Calculated properties

Formula  Space group  System  Method  Remark  Total-energy difference E − E_R-3m [meV atom⁻¹]
ordered Mg0.75Zn0.25O  No. 221  -  PBE  -  -5.04
CaGe2  No. 164  -  revTPSS  -  10.80
NiCl2  No. 225  -  MACE-MPA-0 (machine-learned potential)  doubtful: it includes the strain energy of another functional's geometry  543.0
TiS  No. 187  -  PW91  doubtful: it includes the strain energy of another functional's geometry  -131.1
AgBiS2  R-3m  started as P-3m1  PBEsol  -  0.22
rock-salt SiC  Fm-3m  -  LDA  doubtful: it includes the strain energy of another functional's geometry  330.7
CdCl2  No. 115  -  PBE+D2  doubtful: it includes the strain energy of another functional's geometry  87.49
ordered Sc0.5Al0.5N  No. 141  -  PBE  -  41.66
wurtzite Si0.5Ge0.5  -  -  rSCAN  -  22.42
LiCoO2  No. 186  -  rSCAN  -  21.04
2H delafossite AuAlO2  -  -  MACE-MPA-0 (machine-learned potential)  -  -0.23
AgCoO2  P63mc  -  LAK  doubtful: it includes the strain energy of another functional's geometry  7.77